Computed values

- Y atom dissolved interstitially in amorphous Si3N4, Fermi level at mid-gap: DFT (r2SCAN) (remark: not checked against measurements; a learned potential made the glass; the guest binds to a flaw of the glass in some cells) equilibrium charge state 1 e
- amorphous SiO2 with 4.1 OH per nm², dimethylbis(methylcyclopentadienyl)hafnium adsorbed on a full inhibitor layer of (dimethylamino)trimethylsilane (bound by SiMe3(NMe2) + H* → SiC3H9* + C2H7N; 2.8 per nm²), less one molecule per cell,, 1.45 nm² cell: transition-state theory on optB88-vdW//r2SCAN+rVV10 (remark: not checked against measurements; one patch of a glass that a learned potential made; the slab has a lower form; with estimated vibrations) Ea(molecular desorption, 250 °C) in the Arrhenius rate law 1.01 eV, log10(k_des/s⁻¹) for molecular desorption at 150 °C 6.3, log10(k_des/s⁻¹) for molecular desorption at 250 °C 8.6, log10(k_des/s⁻¹) for molecular desorption at 350 °C 10.2
- HBr* on Si-terminated NbSi2(10-12): RPBE//rev-vdW-DF2 (remark: the same calculation in rev-vdW-DF2 missed its lab check) adsorption energy E_ads (negative = bound) 0.04 eV
- gaseous La(iBu)Cl2: PBE0-D3(BJ) dipole moment of the molecule, μ 4.77 D, highest occupied molecular orbital eigenvalue, ε_HOMO -6.56 eV, computed E_gap (HOMO-LUMO) 4.63 eV, E_ZPVE 316.7 kJ mol⁻¹, S°_298 451 J/(mol K), harmonic IR peak position of the most intense band 2558 cm-1
- Hf0.5Zr0.5O2 (polar orthorhombic, No. 29) doped with Sc and Ta on 3.12% and 3.12% of the cation sites respectively, stress-free, one quasi-random Hf15Zr15ScTaO64 cell, uniform polarization reversal with the polar and spacer layers swapping roles: DFT-PBEsol (remark: not checked against measurements) relative energy of the reversed state (initial state = 0, dopants not redistributed) -0.2 meV per formula unit, spontaneous polarization Ps (half the switched charge along c) 54.4 μC/cm²
- Si dangling bond with two Ge back bonds and one Si back bond near the interface between a HfO2/SiO2 stack and Si0.75Ge0.25(001) strained to the Si lattice constant, 0.6 Å into the Si0.75Ge0.25 from interface 4, the lower (001) face of Si0.75Ge0.25 against SiO2, total charge 0, reaction: Si-H + NH3 → Si-NH2 + H2: RPBE (remark: one path at one site in one model; the bonds that change differ from those named; an end point may not be fully relaxed; more than one step, with one saddle converged; not checked against measurements) transition-state energy relative to the isolated neutral passivated site and gas-phase NH3 2.14 eV
- XeF2 adsorbed on bare Rh(111), coverage 1.01 per nm², reacted: split into Xe (on Rh) and 2 × F (on Rh), 2 Xe-F bonds opened: vdW-DF2 shortest bond length between an F atom of the adsorbate and an Rh atom of the surface 2.28 Å
- clean Ru(0001) surface, reaction Hf(NMe2)4 → C8H23HfN4* + H* (by C-H scission; Hf(NMe2)4 = tetrakis(dimethylamido)hafnium) at a full inhibitor layer of butanethiol (bound by BuSH → C4H9S* + ½ H2; 5.7 per nm²), less one molecule per cell,, 1.57 nm² cell: r2SCAN+rVV10 (remark: not checked against measurements; an unconfirmed saddle) ETS relative to the separated reactants 1.55 eV, energy barrier with respect to the adsorbed state 2.22 eV, ΔE‡ shift of the TS level by the inhibitor (inhibited − uninhibited, best site on each) 5.13 eV